Calculated properties

| crystal | space group | case | theory | remark | result |
|---|---|---|---|---|---|
| VN | P-6m2 | Li migration by the vacancy mechanism, on V's site, paired with a vacancy of V | RPBE on r2SCAN geometries | the same calculation in r2SCAN missed its lab check; a structure wasn't relaxed in its final electronic state | activation energy of diffusion at a fixed vacancy concentration 1.65 eV |
| pristine GaN(10-10) after adsorption of 6.1 HBr/nm² | - | reaction HBr(g) → HBr(surface, split or whole), 0.99 nm² surface cell | HSE06//r2SCAN+rVV10 | not checked against measurements | mean reaction energy (from zero up to this coverage) -2.72 eV; mean reaction energy (from 4.1 per nm² up to this coverage) -1.93 eV |
| initially unpassivated, dimerized germanium (100) in the buckled p(2×2) structure, after adsorbing 3.1 sulfur atoms per nm² | - | removal of one surface atom as GeS(g), 1.28 nm² surface cell | RPBE//r2SCAN+rVV10 | not checked against measurements; a rebuilt layer, which a real surface needn't reach; an upper bound | removal energy (at the easiest site found, with any ligands taken from the surface) 1.65 eV |
| rock-salt GaN co-doped with 4.17 at.% Sr and 4.17 at.% Hf (cation basis) | - | fully relaxed Ga44Sr2Hf2N48 supercell, one special quasi-random structure | DFT (LDA) | not checked against measurements | lattice constant a 4.252 Å |
| HfO2(001) (monoclinic, clean surface) | - | ordered monolayer of the carboxylic acid C13H23F3O2 (R-COOH → RCOO* + H*, R = 12,12,12-trifluorododecyl, H* on a surface anion), 2.53 × 10¹⁴ molecules/cm², 2 per cell | rev-vdW-DF2 | this kind of calculation missed its lab check; includes a rearrangement of the surface | monolayer thickness (from the uncoated surface's top atom to the molecules', not counting H) 10.6 Å |
| Cl on O's site in amorphous InGaZnO4 of low density (5.53 g/cm³) | - | at an O site originally bonded to Zn at 2.07 Å, In at 2.09 Å, In at 2.15 Å, Zn at 2.17 Å | DFT-HSE06 | a learned potential made the glass; not checked against measurements; one site in one model; includes a lasting rearrangement of the glass | Fermi level, counted upwards from the conduction band minimum, at which the ion takes two electrons and parts into a neutral O vacancy and a distant ion (charge +1) 0.36 eV |
| first transition state of Ge-Si bond breaking in the wet etching of SiGe by aqueous OH⁻ (cluster model GeH2(SiH3)-SiH3) | - | 2 further explicit waters, etchant at 1 mol/L, direct path with no adduct; at this point: Ge-O forms and Ge-Si breaks | ωB97M-V/SMD//B3LYP-D4 | - | Ge-Si Wiberg bond order (bond to the leaving group) 0.49; intrinsic atomic orbital charge on the central Ge 0.46 e; intrinsic atomic orbital charge on the leaving Si -0.08 e; Ge-O Wiberg bond order (forming bond) 0.48 |
| WC | P-6m2 | diffusion of interstitial S, in its equilibrium configuration S kicks out a host C atom and occupies its site | PBEsol on rescaled r2SCAN geometries | not checked against measurements; the small cell strains the saddle, raising its energy; a lower path may have been missed | migration barrier for diffusion within the (001) plane (without zero-point energy) 3.93 eV; migration barrier for diffusion within the (001) plane (with zero-point energy from r2SCAN) 3.90 eV |
| H interstitial near the HfO2/GaN(0001) interface | - | 1.2 Å into the GaN from interface 1, the Ga face, (0001), of GaN against HfO2, bonded to 1 N at charge +1, bonded to 1 Ga + 1 Hf at charge -1, Fermi level at the VBM of GaN, against H2 molecules | DFT-r2SCAN | one site in one model; not checked against measurements | formation energy (charge +1) -0.46 eV |
| theta-Al2O3 | C2/m | Si_Al–H_i, charge +1, spin 1/2, on the Al site with 4 O at a mean 1.77 Å, about C1 symmetry, nucleus: Si with 4 O at 1.66 to 1.70 Å, part of the defect, 1.92 Å from the atom with the most spin | PBEsol on HSE06 geometries | this charge is never the stable one; the isotropic part lacks core polarization | isotropic ²⁹Si hyperfine coupling a -46.6 MHz; axial ²⁹Si hyperfine coupling b (A∥ = a + 2b) -10.5 MHz |
| ZnO | - | Cu_Zn–N_O, charge -1, spin 1/2, about C3v symmetry, nucleus: O with 4 Zn at 1.95 to 2.03 Å, 4.91 Å from the atom with the most spin, mean of 3 alike | DFT-HSE06 | - | net p spin on the atom (in its PAW sphere) 0.004 electrons |
| hexagonal La2O3 | P-3m1 | Y_La–H_i, charge 0, spin 1/2, about Cs symmetry, nucleus: La with 7 O at 2.36 to 2.76 Å, 4.81 Å from the atom with the most spin, mean of 2 alike | DFT-HSE06 | this charge is never the stable one; the isotropic part lacks core polarization | isotropic ¹³⁹La hyperfine coupling a 23.2 MHz; axial ¹³⁹La hyperfine coupling b (A∥ = a + 2b) 3.64 MHz |
| corundum-type Ga2O3 | - | point defect Li_Ga, chemical potentials referenced to the elemental phases | r2SCAN with HSE06 band edges | not checked against measurements | formation energy with Fermi level in mid gap 2.52 eV; most stable charge with Fermi level in mid gap -2 e |
| amorphous phase of In-Ga-Zn-O with 3:2:1 cation stoichiometry | - | Zn atom (bonded to 4 O; 3.92 Å from the defect) at interstitial H (charge -1; as a hydroxyl; nearest metals Ga at 2.5 Å, In at 2.6 Å, Zn at 2.6 Å, Zn at 3.0 Å and In at 3.1 Å) | DFT-r2SCAN | such values missed their lab check; a learned potential made the glass; it may ionize in a larger cell; metals trap two of the electrons, and in HSE06 such forms are almost never as stable as charge +1; includes a lasting rearrangement of the glass | quadrupole coupling C_Q of ⁶⁷Zn -21.7 MHz; field-gradient asymmetry η 0.37 |
| reaction Al(N(CH3)2)3F* → Al(N(CH3)2)2F* + N(CH3)2* on Al-terminated D023-ZrAl3(110) | - | - | harmonic transition-state theory on rev-vdW-DF2 | this method missed its lab check on barriers | log10 of the forward rate constant in s⁻¹ (200 °C) 9.8; log10 of the forward rate constant in s⁻¹ (300 °C) 10.4; log10 of the forward rate constant in s⁻¹ (400 °C) 10.8; log10 of the backward rate constant in s⁻¹ (300 °C, per site at unit coverages) -1.6 |
| amorphous GeS2 | - | reaction S-S + CH3OH → S-OCH3 + H-S of one molecule with one S-S bond, mean over 3 typical bonds | PBE0-D3(BJ) on r2SCAN+rVV10 geometries | barely checked against measurements; a learned potential made the glass; probably about 0.2 eV too low, to judge by coupled cluster on molecules | transition-state energy (relative to the free gas and the empty glass) 2.80 eV; activation barrier (from the molecule's lowest state beside the bond) 3.15 eV |